Simulation summary

r2SCAN+rVV10 run on Sr6AlSb2 (P-62m) finished: net spin moment (with spin-orbit coupling) = 0.98 μB per formula unit
r2SCAN meta-GGA run on CuRh2Ta (Fm-3m) finished: mean Bader basin volume (Ta) = 12.5 Å³, mean Bader basin volume (Rh) = 16.5 Å³, mean Bader basin volume (Cu) = 11.2 Å³
r2SCAN+U+rVV10 run on W2Rb3Cl9 (P6_3/mmc) finished: mean Bader charge (Rb) = 0.88 e, mean Bader charge (W) = 1.74 e, mean Bader charge (Cl) = -0.68 e
r2SCAN meta-GGA run on Ga2CuPtSr (P4/nmm) finished: states at Fermi level with spin-orbit coupling = 0.42 per eV per atom
r2SCAN meta-GGA run on Ga3CoZr4 (Pmm2) finished: log moment slope with log volume = 2.64, hydrostatic bulk modulus = 121 GPa
r2SCAN meta-GGA run on Pt3U (P6_3/mmc) finished: magnetisation = 0.31 T, spin polarisation at Fermi level = 77 %
r2SCAN+U run on V4OF11 (P1) finished: Curie temperature = 47 K, mean field temperature = 215 K, Curie Weiss temperature = 113 K, magnon bandwidth = 174 meV, spin wave stiffness = 37 meV Å², exchange stiffness = 0.52 pJ/m
r2SCAN meta-GGA run on ZnAu2 (Immm) finished: resistivity times mean free path along worst axis = 9.51 ×10⁻¹⁶ Ω m²
HSE06 hybrid DFT run on CsCuIBr6 (P1) finished: sizes of the largest moments within atomic spheres (Cu) = 0.57 μB
r2SCAN meta-GGA run on TlV3O12Se2 (P6_3) finished: electron mass (in the ab plane) = 8.9 m_e, electron mass (along c) = 24 m_e
r2SCAN meta-GGA run on MgTaTeO6 (P-31c) finished: mean Bader charge (Mg) = 1.79 e, mean Bader charge (Ta) = 2.95 e, mean Bader charge (Te) = 2.86 e, mean Bader charge (O) = -1.27 e
r2SCAN meta-GGA run on Ba3Ag3In8 (Immm) finished: formation energy = -0.42 eV per atom
r2SCAN+rVV10 run on AuSnTe (Pca21) finished: wavelength (dip in reflectance) = 490 nm, reflectance (dip in reflectance) = 53 %
r2SCAN meta-GGA run on Au2LaSrGe2 (Imm2) finished: elastic constant (C44) = 32.3 GPa, elastic constant (C55) = 41.8 GPa, elastic constant (C66) = 32.1 GPa
r2SCAN meta-GGA run on Rb3HIBr (C2/m) finished: r2SCAN gap without the coupling = 3.01 eV
r2SCAN+rVV10 run on Cs2TiSeS2 (Cmcm) finished: volume = 31.5 Å³ per atom